First-principles data

[r2SCAN+rVV10] dangling bond of N3≡Ga• type near the Si3N4 interface with both polar faces of GaN, 0.6 Å into the GaN from interface 1, the Ga face, (0001), of GaN against Si3N4, total charge 0, reaction: Ga• + HF → Ga-F + H (remark: one path at one site in one model; the released atom ends up bonded, not free; an end point may not be fully relaxed; not checked against measurements): energy of the initial state relative to the neutral dangling bond alone and HF in the gas = 0.37 eV
[DFT (r2SCAN)] gallium dangling bond back-bonded to three nitrogen atoms near the interface of HfO2 with the (0001) surface of GaN, 0.7 Å into the GaN from interface 1, the Ga face, (0001), of GaN against HfO2, total charge 0, reaction: Ga• + HF → Ga-F + H (remark: one path at one site in one model; the released atom ends up bonded, not free; not checked against measurements): energy of the initial state relative to the neutral dangling bond alone and HF in the gas = -0.29 eV, energy of the transition state relative to the neutral dangling bond alone and HF in the gas = 0.44 eV
[r2SCAN+rVV10] a Si dangling bond (backed by three O) near the interface of SiO2 on Si(001) (model 4), 3.3 Å into the amorphous SiO2 from interface 1, total charge 0, reaction: Si• + HF → Si-F + H (remark: one path at one site in one model; the released atom ends up bonded, not free; the reactants have a lower arrangement; not checked against measurements): energy of the initial state relative to the neutral dangling bond alone and HF in the gas = -0.23 eV
[hybrid DFT (HSE06)] a Ga dangling bond (backed by two As and one O) near the interface of Al2O3 on cation-terminated In0.5Ga0.5As(001), 0.5 Å into the In0.5Ga0.5As from interface 1, the upper cation-terminated (001) face of In0.5Ga0.5As against Al2O3, total charge 0, reaction: Ga• + HF → Ga-F + H (remark: one path at one site in one model; the released atom ends up bonded, not free; an end point may not be fully relaxed; the path dips below its start; the reactants have a lower arrangement; not checked against measurements): energy of the initial state relative to the neutral dangling bond alone and HF in the gas = -0.27 eV